formula & symmetry & functional & result \\
\hline
Y2ScIn & P21/m & r2SCAN & calculated band gap 0.00 eV \\
RbPbMoF$_6$ & Imma & r2SCAN+U & effective density of valence states at 300 K 6e+20 per cm³; distance to the next valence band of its spin 0.00 eV; distance to the valence top of the other spin 1.24 eV \\
SrCu$_3$Si & P4/nmm & r2SCAN & mean Bader charge (Sr) 1.37 e; mean Bader charge (Cu) -0.33 e; mean Bader charge (Si) -0.39 e \\
ScMg$_8$ & I4/mmm & r2SCAN & permittivity at 633 nm (ε1) -23; permittivity at 633 nm (ε2) 20 \\
LiNbO3-type PbZnO$_3$ & - & GW (G0W0 from HSE06) & quasiparticle weight at valence top 0.76; quasiparticle weight at conduction bottom 0.81 \\
BaRh$_5$P$_3$ & Cmcm & r2SCAN & energy of formation -0.86 eV per atom \\
CsGdMnTe$_3$ & Cmcm & r2SCAN+rVV10 shifted to the HSE06 gap & calculated onset above band gap 0.22 eV; onset of direct absorption at 10 per μm 2.60 eV; direct absorption at 589 nm 0.00 per μm; efficiency of an ideal solar cell 0.5 μm thick by direct absorption 12.3 % \\
C$_{14}$H$_{12}$N$_4$O$_3$ & P$\bar{1}$ & r2SCAN+rVV10 & mean electron mass 8.70 electron masses \\